DFT results

tetragonal Na2CaSbH (P4/mmm, no. 123) by PET-MAD-S 1.6 (machine-learned potential) -> shear modulus (Hill average) 28.39 GPa, Young's modulus (Hill average) 65.38 GPa, elastic constant C11 77.81 GPa, elastic constant C12 9.82 GPa, elastic constant C13 13.65 GPa, elastic constant C33 54.29 GPa
hexagonal PtPd3 (P-6m2, no. 187), in the PtAu3 lattice by DFT-LDA -> density of states within about 0.2 eV of the Fermi level 2.552 states/eV per atom, mean Fermi velocity 2.180 10⁵ m/s
MgZrIrMn (F-43m) by HISS -> lowest optical phonon at the zone centre (negative if imaginary) 123.5 cm⁻¹
HfMo3S6Te2 (P3m1) by rVV10 -> density 5.950 g/cm³, mean distance to the nearest neighbour 2.533 Å, lattice constant a 3.399 Å, lattice constant c 25.48 Å, mean distance from the Hf site to its 6 nearest neighbours 2.544 Å
cubic Pt7Cu (Fm-3m, no. 225) by r2SCAN meta-GGA -> density 19.95 g/cm³, mean distance to the nearest neighbour 2.760 Å, lattice constant a 7.807 Å, mean distance from the Cu site to its 12 nearest neighbours 2.760 Å; vs experiment: density 19.958 g/cm³ (kitagohaite, Ca7Ge type, calculated from X-ray cell), a = 7.789 Å (kitagohaite, Ca7Ge type, powder XRD)
Ca4Bi2O (I4/mmm), +4.5% shear strain between [100] and [001] by r²SCAN+D3(BJ)-ATM -> static dielectric constant 26.1
trigonal Rh2In2Sn (P-3m1, no. 164), biaxially strained by +3% in the (0001) plane by HSE06 hybrid DFT -> volume 19.8 Å³/atom
NiIn2 (Fm-3m) by r²SCAN-L -> formation energy -0.17 eV/atom